Simulation summary

Formula, Symmetry, Case, Method, Remark, Work function φ [eV]
Al2CuAsSe2 (100) surface, "I-4m2, No. 119", film thickness 9.9 Å, PBEsol+D3(BJ), -, 4.47
Ni3B (100) surface, "Cmcm, No. 63", film thickness 6.8 Å, HSEsol, -, 4.81
GaAu2Mg (10-10) surface, "P63/mmc, No. 194", film thickness 11.4 Å, r²SCAN, -, 4.21
Mg6La2Ge3, P-62m, "(10-10) surface, 7.1 Å film", r²SCAN+SOC, -, 3.68
Ag5IrCa6 (010) surface, "Cmmm, No. 65", film thickness 7.6 Å, HSE, doubtful, 3.09
In2Ir (101) surface, "I4/mcm, No. 140", film thickness 6.4 Å, GGA-PBEsol, -, 4.52
Ni3Nb (0001) surface, "R-3m, No. 166", film thickness 12.8 Å, GGA-PBEsol, -, 4.97
Ni4Sr2GeSi (10-10) surface, "P-3m1, No. 164", film thickness 3.5 Å, HSE, -, 3.74
Zr3Hf2N4 (10-11) surface, "P-3m1, No. 164", film thickness 8.2 Å, r²SCAN, -, 3.37
Pd4BaGe4 (001) surface, "I4/m, No. 87", film thickness 7.2 Å, SCAN+rVV10, -, 4.20
WSi2C3 (100) surface, "I-4m2, No. 119", film thickness 9.3 Å, rMS-RPBEl, -, 4.87
Co3Rh2 (10-11) surface, "R-3m, No. 166", film thickness 8.9 Å, r²SCAN, -, 4.53
Zn2Ca3Si4 (010) surface, "C2/m, No. 12", film thickness 4.1 Å, r²SCAN+rVV10, -, 3.75
SrAu2Cu, R-3m, "(10-10) surface, 7.7 Å film", HSE, -, 3.42
Ir3V (0001) surface, "P63/mmc, No. 194", film thickness 6.5 Å, BLYP, -, 4.78
Sc3SiTe2 (010) surface, "C2/m, No. 12", film thickness 6.0 Å, HSE12, -, 3.71